compound  case  functional  remark  result
reaction of adsorbed CH3OH with adsorbed F to give adsorbed CH3O and adsorbed HF on Ru(0001) pre-covered with 11.8 F atoms per nm²  lateral cell area: 1.02 nm²  harmonic transition-state theory on rev-vdW-DF2  this method missed its lab check on clean surfaces' barriers; only an estimate, as no saddle converged  log₁₀(k_1/s⁻¹), forward step, per site with θ = 1 for each adsorbed reactant, T = 200 °C 2.7; log₁₀(k_1/s⁻¹), forward step, per site with θ = 1 for each adsorbed reactant, T = 300 °C 4.5; log₁₀(k_1/s⁻¹), forward step, per site with θ = 1 for each adsorbed reactant, T = 400 °C 5.7
reaction Ir(EtCp)* → Ir* + (EtCp)* on Ir(100)  -  harmonic transition-state theory on rev-vdW-DF2  this method missed its lab check on barriers; DFT didn't follow the whole path  log₁₀ of the forward rate constant k_f (s⁻¹) at 200 °C -2.6; log₁₀ of the forward rate constant k_f (s⁻¹) at 300 °C 0.1; log₁₀ of the forward rate constant k_f (s⁻¹) at 400 °C 2.0; common logarithm of the rate constant of the back reaction in s⁻¹ per site, at 300 °C and unit coverages -0.2
*N2H4 + *Cl → *NH2NH + *HCl on Rh(100)  -  harmonic transition-state theory on r2SCAN+rVV10//rev-vdW-DF2  the same calculation in rev-vdW-DF2 missed its lab check on barriers; only an estimate, as no saddle converged; a reactant or product has no intact minimum  log₁₀(k_1/s⁻¹), forward step, per site with θ = 1 for each adsorbed reactant, T = 200 °C -5.0; log₁₀(k_1/s⁻¹), forward step, per site with θ = 1 for each adsorbed reactant, T = 300 °C -1.8; log₁₀(k_1/s⁻¹), forward step, per site with θ = 1 for each adsorbed reactant, T = 400 °C 0.4
reaction Co(Me-amd)2* → Co(Me-amd)* + Me-amd* on Si-terminated CoSi2(111) precovered with 8.1 Cl per nm²  1.49 nm² cell, Me-amd: N,N'-dimethylacetamidinate  harmonic transition-state theory on rev-vdW-DF2  this method missed its lab check on clean surfaces' barriers; the surface itself rearranges; includes a transfer of charge that depends on the cell, and is probably overstated; the layer rearranges into a higher form than its reference, and a lower one may exist; only an estimate, as no saddle converged; may be too fast, as any rise to the separated fragments isn't counted  log₁₀ of the forward rate constant k_f (s⁻¹) at 200 °C -22.0; log₁₀ of the forward rate constant k_f (s⁻¹) at 300 °C -16.3; log₁₀ of the forward rate constant k_f (s⁻¹) at 400 °C -12.4
the reaction AlH2(iPr-amd)* → AlH2* + iPr-amd* on Al-terminated NiAl(100)  iPr-amd: N,N'-diisopropylacetamidinate  harmonic transition-state theory on optB88-vdW//rev-vdW-DF2  the same calculation in rev-vdW-DF2 missed its lab check on barriers; the barrier may be far too high, as the path may not begin at the reactant's lowest pose  log₁₀ of the forward rate constant k_f (s⁻¹) at 200 °C 6.6; log₁₀ of the forward rate constant k_f (s⁻¹) at 300 °C 7.9; log₁₀ of the forward rate constant k_f (s⁻¹) at 400 °C 8.8; common logarithm of the rate constant of the back reaction in s⁻¹ per site, at 300 °C and unit coverages 4.6; log10 of the reaction probability per gas-surface collision at 300 °C 0.0
the reaction MoO2Br2* → MoO2Br* + Br* on Mo(110) precovered with 14.3 Zn per nm²  1.12 nm² cell  harmonic transition-state theory on optB88-vdW//rev-vdW-DF2  the same calculation in rev-vdW-DF2 missed its lab check on clean surfaces' barriers; may be too fast, as any rise to the separated fragments isn't counted  log₁₀ of the forward rate constant k_f (s⁻¹) at 200 °C 12.3; log₁₀ of the forward rate constant k_f (s⁻¹) at 300 °C 12.3; log₁₀ of the forward rate constant k_f (s⁻¹) at 400 °C 12.4
Ru(CO)3(ads) → Ru(CO)2(ads) + CO(ads) on mixed-terminated (Al/Ru) RuAl(110)  -  harmonic transition-state theory on r2SCAN+rVV10//rev-vdW-DF2  the same calculation in rev-vdW-DF2 missed its lab check on barriers; the slab's lower magnetic state isn't used  log₁₀ of the forward rate constant k_f (s⁻¹) at 200 °C 11.8; log₁₀ of the forward rate constant k_f (s⁻¹) at 300 °C 12.0; log₁₀ of the forward rate constant k_f (s⁻¹) at 400 °C 12.1; common logarithm of the rate constant of the back reaction in s⁻¹ per site, at 300 °C and unit coverages 10.2
reaction between surface-bound Zn(C2H5) and H that leaves Zn and C2H6 adsorbed on the (111) plane of platinum  -  harmonic transition-state theory on rev-vdW-DF2  this method missed its lab check on barriers  log₁₀(k_1/s⁻¹), forward step, per site with θ = 1 for each adsorbed reactant, T = 200 °C 2.8; log₁₀(k_1/s⁻¹), forward step, per site with θ = 1 for each adsorbed reactant, T = 300 °C 4.5; log₁₀(k_1/s⁻¹), forward step, per site with θ = 1 for each adsorbed reactant, T = 400 °C 5.6; common logarithm of the rate constant of the back reaction in s⁻¹ per site, at 300 °C and unit coverages 3.6